Task: estimate the r²SCAN result for a Ga atom (bonded to 4 O; 2.39 Å from the defect) at interstitial H (charge -1; as H on metal; nearest metals Ga at 1.7 Å, Zn at 1.9 Å, Ga at 2.4 Å, Ga at 2.6 Å and Ga at 3.2 Å) in amorphous phase of InGaZnO4 (3 K/ps quench) (remark: such values missed their lab check; a learned potential made the glass; usually not the lowest form at this charge).
Answer: gallium-71 quadrupolar coupling C_Q 30.7 MHz and asymmetry parameter η of the electric field gradient tensor 0.43

Task: estimate the detailed balance with unit sticking on RPBE//rev-vdW-DF2 result for H2O/ScSi(010) (Sc/Si-terminated, axis convention c < a < b) (remark: the same calculation in rev-vdW-DF2 missed its lab check on binding energies).
Answer: desorption rate constant at 200 °C, log10(k/s⁻¹) 10.2, desorption rate constant at 300 °C, log10(k/s⁻¹) 10.9 and desorption rate constant at 400 °C, log10(k/s⁻¹) 11.5

Q: What does scalar-relativistic r2SCAN give for an isolated neutral Si–Sn atom pair (lowest electronic state found, positive if the Sn end is positive) (remark: the basis may hold a barely bound electron too tightly)?
A: The permanent dipole moment (PDM) at R = 0.45 Å is 0.28 D.

Q: What does scalar-relativistic PBE0 give for an isolated neutral N–Fe atom pair (lowest electronic state found, spin-unrestricted) (remark: unlike r2SCAN's)?
A: The net unpaired electron count at an internuclear distance of 0.35 Å is 1.

Q: What does LAK + Landauer transport give for the Σ13(510)[001] symmetric tilt GB in fcc Rh (remark: the same calculation in r2SCAN missed its lab check)?
A: The ASR (area-specific resistance) is 0.324 fΩ m², the electron reflection coefficient R (mean) is 43.6 % and the conductance per area from the Landauer formula is 1.347 ×10¹⁵ S/m².

Task: estimate the PBEsol result for orthorhombic Pbcn (non-polar) HfO2 doped with W at a 6.25% cation-site fraction, charge balanced by cation vacancies at a 3.12% cation-site fraction (stress-free, one quasi-random Hf29W2O64 cell) (remark: not checked against measurements).
Answer: ΔE vs. Pca2_1 41.8 meV per formula unit

Task: estimate the r2SCAN+rVV10 result for initially bare Al(111), after adsorbing 1.2 O per nm² (0.83 nm² cell) (remark: from a provisional projection).
Answer: average ICOHP between an added O atom in an fcc hollow and its 3 bonded Al neighbors -5.01 eV and ICOBI_avg(O–Al) for fcc-hollow O adatoms each bound to 3 Al 0.50

Q: What does HSE06 give for one H atom captured in an O vacancy in a-InGaZnO_x (In:Ga:Zn = 5:1:6) (mean over 3 sites with 1 In + 1 Ga + 1 Zn around the site) (remark: a learned potential made the glass; not checked against measurements; in r2SCAN it would probably ionise first at some sites)?
A: The lowest elementary-step barrier for H leaving a metal to become a hydroxyl, charge +1 is 1.06 eV and the ΔE‡ of the lowest-barrier H hop among metals, defect charge +1 is 1.28 eV.

Task: estimate the r2SCAN+rVV10//rev-vdW-DF2 result for SiICH2CHCH2* on Co/Si-terminated CoSi(100) (remark: the same calculation in rev-vdW-DF2 missed its lab check; the slab's lower magnetic state isn't used).
Answer: E_form using CH4, SiH4, HI and H2 gases as references -0.31 eV

Task: estimate the a collision-limit estimate on ωB97M-V//PBE0-D3(BJ) result for the gas-phase reaction Ni(CO)3(thf) → Ni(CO)2(thf) + CO (thf: tetrahydrofuran) (remark: not checked against measurements).
Answer: common logarithm of an upper bound on the high-pressure-limit rate constant in s⁻¹ at 200 °C 7.5, common logarithm of an upper bound on the high-pressure-limit rate constant in s⁻¹ at 300 °C 9.3 and common logarithm of an upper bound on the high-pressure-limit rate constant in s⁻¹ at 400 °C 10.6

Task: estimate the r²SCAN result for a Ga atom (bonded to 4 O; 3.20 Å from the defect) at interstitial H (charge -1; as H on metal; nearest metals Ga at 1.6 Å, Ga at 2.0 Å, Ga at 2.7 Å, Ga at 2.8 Å and Ga at 3.2 Å) in amorphous Ga2O3 (remark: such values missed their lab check; a learned potential made the glass; usually not the lowest form at this charge).
Answer: gallium-71 quadrupolar coupling C_Q 17.1 MHz and asymmetry parameter η of the electric field gradient tensor 0.35

Task: estimate the r2SCAN+rVV10 result for anatase TiO2 with 1 Mg for Ti and 2 F for O in 16 formula units (lowest arrangement found, stress-free, space group C2) (remark: not checked against measurements).
Answer: mean distance between magnesium and its coordinating neighbours 1.976 Å, effective number of neighbours coordinating magnesium 5.8, mean distance between titanium and its coordinating neighbours 1.941 Å and effective number of neighbours coordinating titanium 5.9

Q: What does r2SCAN-D4//ωB97X-D3(BJ) give for electron attachment to an isolated GaCl2(NC4H8) molecule with dissociation into neutral GaCl2 and the NC4H8⁻ anion (ligand: pyrrolidino) (remark: not checked against measurements)?
A: The thermochemical onset at 0 K is 2.38 eV.

Task: estimate the LDA result for the P21/c monoclinic phase of ZrO2 with Ga dopants at 6.25% of cation sites and charge-neutralizing O vacancies at 1.56% of sites (clamped to the polar phase's (111) plane at +2% biaxial strain, in its own lowest orientation, one quasi-random Zr30Ga2O63 cell) (remark: not checked against measurements).
Answer: direction-averaged optical permittivity 5.41

Task: estimate the HSE06 on r2SCAN geometries result for an O atom (bonded to 3 In; 3.33 Å from the defect) at an O vacancy (charge +2; the missing O was bonded to 3 In; nearest metals In at 2.5 Å, In at 2.7 Å, In at 2.8 Å, In at 2.9 Å and In at 3.6 Å) in amorphous In2O3 (remark: such values missed their lab check; a learned potential made the glass).
Answer: C_Q(¹⁷O) 5.96 MHz

Task: estimate the r²SCAN result for an O atom (bonded to 2 In and 1 Zn; 2.93 Å from the defect) at an O vacancy holding one H (charge -1; as H on metal; the missing O was bonded to 1 In, 1 Ga and 2 Zn; nearest metals Ga at 1.7 Å, Zn at 2.1 Å, In at 2.5 Å, Zn at 2.9 Å and Zn at 3.5 Å) in amorphous In-Ga-Zn oxide (In:Ga:Zn = 4:2:3) (remark: not checked against measurements; a learned potential made the glass; it may ionize in a larger cell; metals trap two of the electrons, and in HSE06 such forms are almost never as stable as charge +1; without the cell's charged background, about 0.2 eV higher per unit of positive charge; with the core hole its sign may differ).
Answer: initial-state O 1s binding energy relative to the average for oxygen in the defect-free film 0.13 eV and O 1s binding energy shift in the initial-state approximation, relative to the same atom without the defect 0.45 eV

Task: estimate the rev-vdW-DF2//r2SCAN+rVV10 result for the reaction benzaldehyde → C7H6O* (in which its C bonds to the surface's N) on TiN (100), bare (1.16 nm² cell) (remark: not checked against measurements).
Answer: energy change of reaction from isolated reactants to adsorbed products -1.13 eV

Q: What does LAK on r2SCAN geometries give for an O atom (bonded to 1 In and 3 Ga; 3.97 Å from the defect) at an O vacancy holding one H (charge -1; as H on metal; the missing O was bonded to 3 Ga; nearest metals Ga at 1.9 Å, Ga at 2.0 Å, Ga at 2.6 Å, Ga at 3.2 Å and Ga at 3.4 Å) in amorphous indium gallium oxide with an atomic In:Ga ratio of 1:5 (remark: such values missed their lab check; a learned potential made the glass; metals trap two of the electrons, and in HSE06 such forms are almost never as stable as charge +1)?
A: The C_Q(¹⁷O) is 1.49 MHz.

Task: estimate the rev-vdW-DF2 result for CH3C(O)CHCCH2* on Al/Ir-terminated IrAl(110) (remark: this method missed its lab check).
Answer: binding energy to the surface (negative if bound) -2.76 eV and formation energy relative to CH4(g), H2O(g) and H2(g) 4.51 eV

Task: estimate the r2SCAN ΔSCF result for an In atom (neighbours O at 2.08, 2.12, 2.18, 2.30, 2.31 and 2.36 Å; nearest metal Ga at 3.01 Å; 2.6 Å from the defect) at interstitial H (charge +1; as a hydroxyl; nearest metals In at 2.6 Å, In at 2.8 Å, Ga at 2.8 Å, In at 2.9 Å and Ga at 3.1 Å) in amorphous In-Ga-Zn-O (In:Ga:Zn = 2:1:1) (remark: not checked against measurements; a learned potential made the glass; without the cell's charged background, about 0.2 eV higher per unit of positive charge).
Answer: In 3d binding energy relative to the average for indium in the defect-free film 0.61 eV

Q: What does HSE06 (relaxed in HSE06) give for a peroxo defect of charge +2 arising from hole self-trapping in noncrystalline In-Ga oxide (In:Ga molar ratio 1:1) (on atoms within a few Å of an O site at the top of the valence band, originally bonded to Ga at 1.85 Å, In at 2.06 Å, In at 2.16 Å) (remark: a learned potential made the glass; not checked against measurements, and a related check on crystals missed; one site in one model)?
A: The effective electron–electron correlation energy U is -0.67 eV.

Task: estimate the ωB97M-V/C-PCM//B3LYP-D4 result for the aqueous oxidation of the Si-Si bond of Si(OH)F-Si on an edge of a ten-atom cage cut from silicon and capped with H, as on a (100) face (a cluster model of silicon) by peracetic acid (3 further explicit waters, etchant at 1 mol/L, multistep oxidation) (remark: this method missed its lab check).
Answer: Gibbs free energy of the reactant complex relative to the separated reactants at 25 °C 22.0 kJ mol⁻¹, relative Gibbs energy of TS1 (Si-O bond forming and H transfer, 25 °C, separated reactants taken as zero) 50.3 kJ mol⁻¹, ΔGIM relative to the sum of the isolated reactants (adduct intermediate, T = 25 °C) 54.0 kJ mol⁻¹, ΔG(TS2) vs. separated reactants (Si–O formation, Si–Si and O–O scission, H transfer, 25 °C) 88.3 kJ mol⁻¹ and relative Gibbs energy of the post-reaction complex (25 °C, separated reactants as zero) -504.4 kJ mol⁻¹

Task: estimate the optB86b-vdW on r2SCAN geometries result for dissolved Cu in NiSi (space group Pnma) (rich limits set by the pure elements or spontaneous vacancies, ignoring other compounds) (remark: the same calculation in r2SCAN missed its lab check).
Answer: Q (V_Ni mechanism, equilibrium, Ni-rich, from the most stable site) 5.48 eV, equilibrium activation energy Q for diffusion via Si vacancies in the Ni-rich limit, measured from its lowest-energy site 2.06 eV, equilibrium activation energy Q for diffusion via Ni vacancies in the Si-rich limit, measured from its lowest-energy site 3.17 eV and Q (V_Si mechanism, equilibrium, Si-rich, from the most stable site) 3.67 eV

Q: What does LDA give for rutile TiO2 with 2 Al for Ti and 1 O vacancy in 8 formula units (lowest arrangement found, (101) film clamped to the lattice of IrO2, space group P1, the ideal rutile cell's axes) (remark: not checked against measurements; undoped rutile TiO2 comes out much too soft; includes local shifts around the defects)?
A: The average a-axis polar displacement of titanium atoms is 0.034 Å, the b component of the average Ti polar displacement is 0.030 Å, the avg. Ti polar shift ∥ c is 0.042 Å and the P_ion (formal charges) is 11.3 μC cm⁻².

Q: What does r2SCAN on r2SCAN+rVV10 geometries give for a surface Ru atom (bonded to 9 Ru, and to C and Cr of the adsorbate; level with the adsorbate-free surface's top heavy atom) beside reacted Cr(CO)6 (split into C4CrO4 (on Ru) and 2 × CO (on Ru)) on pristine Ru(0001) (coverage 0.99 per nm²) (remark: other products may be lower)?
A: The ground-state Bader charge of Ru is -0.11 e and the final-state partial charge on Ru from Bader analysis, including the charge of the core hole is -0.40 e.

Task: estimate the a collision-limit estimate on PBE0-D3(BJ) result for the gas-phase reaction AsH2(SiMe3) → AsH2 + SiMe3 (remark: not checked against measurements).
Answer: common logarithm of an upper bound on the high-pressure-limit rate constant in s⁻¹ at 200 °C -13.1, common logarithm of an upper bound on the high-pressure-limit rate constant in s⁻¹ at 300 °C -7.7 and common logarithm of an upper bound on the high-pressure-limit rate constant in s⁻¹ at 400 °C -4.0

Q: What does LAK on r2SCAN geometries give for an O atom (bonded to 3 In and 1 Zn; to 4 In and 1 Zn without the defect; 3.10 Å from the defect) at an O vacancy (charge +2; the missing O was bonded to 4 In; nearest metals In at 1.8 Å, In at 2.3 Å, In at 2.7 Å, In at 2.7 Å and In at 3.4 Å) in amorphous indium zinc oxide with an atomic In:Zn ratio of 1:1 (remark: such values missed their lab check; a learned potential made the glass; the structure isn't a minimum in HSE06; includes a lasting rearrangement of the glass)?
A: The C_Q(¹⁷O) is 5.01 MHz.

Task: estimate the r2SCAN on r2SCAN+rVV10 geometries result for Gd on the Hf sublattice at the 180° domain boundary on (010) in polar orthorhombic HfO2 (Pca2_1, No. 29) (with the tetragonal pattern kept and the polar layers in register, charge -1, defect at (0, 0, 0) of the non-polar parent's cell, one defect per 53 Å² of wall, wall moving with oxygen staying in its cation tetrahedron) (remark: not checked against measurements; uncorrected for its images' field, which can attract the wall).
Answer: migration barrier for the domain-wall step through the defect, easier direction 0.045 eV, domain-wall step barrier through the defect, harder direction 0.268 eV, overall activation energy for the domain wall to cross the defect, easier direction 0.437 eV and overall energy barrier for the domain wall to pass the defect, harder direction 0.493 eV

Task: estimate the PBE0-D3(BJ)//ωB97X-D3(BJ) result for the gas-phase dissociative ionization e⁻ + Mo(CO)3(CNMe) → Mo(CO)3⁺ + CNMe + 2 e⁻ (CNMe: methyl isocyanide) (remark: not checked against measurements).
Answer: thermochemical onset at 0 K 9.94 eV

Q: What does ωB97X-D3(BJ) give for gaseous Se(SiH3)Cl⁺ (doublet, cation of: chloro(silyl)selenium)?
A: The E_ZPE is 0.734 eV, the harmonic frequency of the softest vibrational mode is 98 cm⁻¹ and the harmonic wavenumber of the highest-frequency mode is 2342 cm⁻¹.

Q: What does ωB97X-D3(BJ) give for the transition state for the gas-phase addition reaction CrO2Cl2 + NH3 → CrO(NH2)(OH)Cl2 (singlet path)?
A: The length of the breaking H–N bond is 1.45 Å, the Mayer bond order for the H-N bond being cleaved is 0.26, the Cr-N distance (forming bond) is 2.05 Å, the Mayer bond index for the forming Cr-N bond is 0.94, the H-O distance (forming bond) is 1.09 Å and the Mayer bond index for the forming H-O bond is 0.65.

Q: What does rev-vdW-DF2 give for CNH2 adsorbed on Al/Ni-terminated NiAl(110)?
A: The Bader net charge Q_ads is -0.78 e, the work function change upon adsorption at one adsorbate per 0.94 nm² is -0.78 eV and the highest harmonic vibrational frequency of the adsorbate is 3496 cm⁻¹.